Calculated properties

When the band of the umbrella of CH3 bonded to N (2 modes per cell) at the reacting site after the step O-Hf(C5H5)(NMe2)2* → O-HfH(C5H5)(NMe2)* + MeN=CH2 (earlier: HfCp(NMe2)3 binds at O-H and loses NMe2 as HNMe2) on alpha-cristobalite SiO2 (101) surface carrying 4.9 × 10¹⁴ single silanols/cm² (cell covering 1.6 square nanometres) is calculated with r2SCAN+rVV10 (remark: not checked against measurements; the product may have lower forms), the IR intensity per cell with the field normal to the surface is 0.7 km/mol.
We ran PBEsol on the band of the umbrella of SiH3 bonded to Ge (one mode per cell) at the reacting site after the step SiH4(g) → SiH3* + H* (at neighbouring atoms of two dimers in one row (bare Si and bare Ge)) on clean Si(001)-2×1 (2.4 nm² cell) (remark: not checked against measurements; the product may have lower forms) and found that its IR intensity per cell with the field normal to the surface is 130 km/mol.